Q: What does optB86b-vdW give for the (010) surface of CdHgZnSe3 (Cm) (4.2 Å film)?
A: The ionization potential (IP) is 5.7 eV.

Q: What does r²SCAN give for the (0001) face of D024 TiPt₃ (4.5 Å thin film)?
A: The surface energy σ is 1.9 J/m².

Task: estimate the HSE06 result for a (010) film of C2 N1 Te3 Y6 (~11 Å thick ({11-20} of the parent hexagonal lattice)).
Answer: computed band gap 0.0 eV

Task: estimate the HSE06 result for MgLaCuAs2 (P3m1).
Answer: volume 22 A^3/atom

Task: estimate the HSE03 result for Ca3 Ga2 Ru2 Sr1 (Cm, #8).
Answer: DOS within ~0.4 eV of E_F 0.585 states/eV per atom and enthalpy of mixing ΔH_mix from the R3m end members Sr₂RuGa and Ca₂RuGa 1.759 meV/atom

Q: What does HSEsol give for a (10-10) film of Cd3 Mg1 S6 Zn2 (~12 Å slab cut parallel to {11-20} of the hexagonal parent structure, with Te occupying the outermost S sites)?
A: The computed direct band gap is 3.050 eV.

Task: estimate the r²SCAN result for the (0 1 0) face of Hg2 S4 Se1 Zn3 (Cm, #8) (3.9 Å thin film).
Answer: ionization potential (IP) 6.1 eV

Q: What does HSEsol give for the (1 1 1) face of Ni3 Rh1 (Pm3̄m, #221) (8.2 Å thin film) (remark: doubtful: it includes the strain energy of another functional's geometry)?
A: The surface energy σ is 1.5 J/m².

Q: What does r²SCAN give for the (0 1 0) face of C4 Ta1 W2 Zr1 (P2₁/m, #11) (7.8 Å thin film)?
A: The DOS within ~0.2 eV of E_F is 0.388 states/eV per atom.

Q: What does r2SCAN+SOC give for the Zr_Ba defect (site 2 of 2) in Ba3 Cu4 P4 (P3̄m1, #164) (1-in-9 replacement)?
A: The DOS within ~0.4 eV of E_F is 0.346 states/eV per atom.

Task: estimate the r²SCAN result for PtCuGa4 (P4/mmm).
Answer: volume 17 A^3/atom

Q: What does PBEsol give for the V_Ni⁰ defect (site 5 of 5) in Mn1 Ni14 Sn1 (P4/mmm, #123) (pure-element reservoirs, 32-atom supercell)?
A: The E_f is 1.5 eV.